Simulation summary

According to HSE06 at r2SCAN's lattice, an interstitial H atom neighboring In incorporated on the Zn sublattice in sphalerite zinc monoselenide (0 charge state, C_3v configuration) has a H–In bond length at the defect (64-site supercell, single k-point) of 1.806 angstrom.